Calculated properties

Tl5S2Cl in I4/mcm by r2SCAN+rVV10 → average volume per atom 27.7 Å³ per atom
La$_2$Mn$_2$SiO$_7$ in P-42$_1$m, No. 113 by HSE06 hybrid DFT → highest magnetic moment on any atom 3.86 μ_B, magnetisation μ$_{0M}$ 0.00 T, E(lowest non-FM order) − E(FM) -69 meV per magnetic atom
LiYbSn in P-6m2, No. 187, without spin polarization by r2SCAN meta-GGA → E$_{form}$ -0.61 eV per atom
Cu$_2$AlBS$_4$ in I-4, No. 82 by r2SCAN meta-GGA → E$_{form}$ -0.70 eV per atom